Calculated properties

Task: estimate the revPBE result for B1 TaC.
Answer: incompressibility 321 GPa
When it is measured, the bulk modulus is 283 GPa (rock salt, single crystal, from measured single-crystal elastic constants).

Q: What does DFT (PBEsol) give for Pb2NbSnO6 (space group I4mm)?
A: The average DOS within approximately ±0.2 eV of the Fermi level is 0.471 states/eV per atom.

Task: estimate the SevenNet-0+D3(BJ) (machine-learned potential) result for Na3AlGeSe (space group Ima2).
Answer: lowest ω_opt(Γ) (< 0 if imaginary) 56.16 1/cm

Task: estimate the PET-MAD-S 1.6 (machine-learned potential) result for HfTi2C3 (space group C2/m).
Answer: incompressibility 226 GPa